Computed values

According to r2SCAN, EuPd3B (Pm-3m) has a Eu 5d projected DOS at the Fermi level (states/eV per Eu atom) of 0.34, a Eu 4f projected DOS at the Fermi level (states/eV per Eu atom) of 1.63, a Pd 4d projected DOS at the Fermi level (states/eV per Pd atom) of 0.46 and a B 2p projected DOS at the Fermi level (states/eV per B atom) of 1.04.
At the r2SCAN level, Cu9Ga2Ge (P4/mmm) shows a Cu 3d projected DOS at the Fermi level (states/eV per Cu atom) of 0.10, a Ga 4s projected DOS at the Fermi level (states/eV per Ga atom) of 0.092, a Ga 4p projected DOS at the Fermi level (states/eV per Ga atom) of 0.45, a Ge 4s projected DOS at the Fermi level (states/eV per Ge atom) of 0.091 and a Ge 4p projected DOS at the Fermi level (states/eV per Ge atom) of 0.49.
According to r2SCAN, NpPuN3 (C2/m, No. 12) has a Np 6d projected DOS at the Fermi level (states/eV per Np atom) of 0.092, a Np 5f projected DOS at the Fermi level (states/eV per Np atom) of 0.55, a Pu 6d projected DOS at the Fermi level (states/eV per Pu atom) of 0.094, a Pu 5f projected DOS at the Fermi level (states/eV per Pu atom) of 1.26 and a N 2p projected DOS at the Fermi level (states/eV per N atom) of 0.034.
According to r2SCAN, YRuPdGe2 (I-4m2, No. 119) has an Y 4d projected DOS at the Fermi level (states/eV per Y atom) of 0.70, a Ru 4d projected DOS at the Fermi level (states/eV per Ru atom) of 0.79, a Pd 4d projected DOS at the Fermi level (states/eV per Pd atom) of 0.22, a Ge 4s projected DOS at the Fermi level (states/eV per Ge atom) of 0.027 and a Ge 4p projected DOS at the Fermi level (states/eV per Ge atom) of 0.24.
According to r2SCAN+rVV10, Ba2CuAsP (Pmmn, No. 59) has a Ba 5d projected DOS at the Fermi level (states/eV per Ba atom) of 0.14, a Cu 3d projected DOS at the Fermi level (states/eV per Cu atom) of 0.22, an As 4s projected DOS at the Fermi level (states/eV per As atom) of 0.009, an As 4p projected DOS at the Fermi level (states/eV per As atom) of 0.60 and a P 3p projected DOS at the Fermi level (states/eV per P atom) of 0.41.
At the r2SCAN level, ScPtAlSi (Cmc21, No. 36) shows a Sc 3d projected DOS at the Fermi level (states/eV per Sc atom) of 0.49, a Pt 5d projected DOS at the Fermi level (states/eV per Pt atom) of 0.10, an Al 3p projected DOS at the Fermi level (states/eV per Al atom) of 0.13 and a Si 3p projected DOS at the Fermi level (states/eV per Si atom) of 0.13.
At the r2SCAN level, Ir2TaAl (P4/mmm, No. 123) shows an Ir 5d projected DOS at the Fermi level (states/eV per Ir atom) of 0.27, a Ta 5d projected DOS at the Fermi level (states/eV per Ta atom) of 0.75 and an Al 3p projected DOS at the Fermi level (states/eV per Al atom) of 0.098.
At the r2SCAN level, Sc2HfAuN (P4/mmm) shows a Sc 3d projected DOS at the Fermi level (states/eV per Sc atom) of 0.50, a Hf 5d projected DOS at the Fermi level (states/eV per Hf atom) of 0.51, an Au 5d projected DOS at the Fermi level (states/eV per Au atom) of 0.092 and a N 2p projected DOS at the Fermi level (states/eV per N atom) of 0.016.